DFT results

crystal  space group  system  method  mean interatomic distance between cobalt and its 6 nearest neighbouring atoms [Å]
Co2Mn2TiZr  Imm2  superlattice period 1 + 1  PBEsol  2.410